Compound	System	Functional	Remark	Et − EV (-2/-3, m-HfO2) [eV]
O vacancy with 2 La in place of 2 Hf beside it near the interface of monoclinic HfO2(001) on amorphous SiO2	at a depth of 0.7 Å in monoclinic HfO2 from interface 1	HSE06	one site in one model; one charge is only metastable; this method missed its lab check	5.91